{"compound": "Al₃In₂AsSb₄(112̄0)", "space_group": "R3m, #160", "system": "8.9 Å thick", "method": "DFT-PBE", "surface energy σ [J/m²]": 0.4}
{"compound": "AlInN₂(112̄0)", "space_group": "P3m1, #156", "system": "8.3 Å thick", "method": "PET-OMat-S (machine-learned potential)", "surface energy σ [J/m²]": 1.3}
{"compound": "Co₃Ru₄(112̄0)", "space_group": "R3̄m, #166", "system": "6.5 Å thick", "method": "DFT-r2SCAN", "remark": "doubtful: it includes the strain energy of another functional's geometry", "surface energy σ [J/m²]": 2.6}
{"compound": "β-NaFeO2-type magnesium silicon nitride(010)", "system": "13.0 Å thick", "method": "DFT-PBE", "surface energy σ [J/m²]": 1.9}
{"compound": "ThCu2Si2", "space_group": "I4/mmm", "system": "(100) surface, 8.2 Å film", "method": "DFT (LDA)", "remark": "doubtful: it includes the strain energy of another functional's geometry", "surface energy σ [J/m²]": 1.9}
{"compound": "W", "space_group": "Im-3m", "system": "(110) surface, 6.7 Å film", "experiment": "W (Im-3m): mean surface energy 3 J/m²", "method": "PET-MAD-S 1.6 (machine-learned potential)", "surface energy σ [J/m²]": 3.5}
{"compound": "D023 hafnium trialuminide(100)", "system": "6.0 Å thick", "method": "r2SCAN+rVV10", "remark": "doubtful: it includes the strain energy of another functional's geometry", "surface energy σ [J/m²]": 2.0}
{"compound": "matlockite-type SrFBr", "space_group": "P4/nmm", "system": "(100) surface, 4.2 Å film", "method": "rVV10", "remark": "doubtful: it includes the strain energy of another functional's geometry", "surface energy σ [J/m²]": 0.4}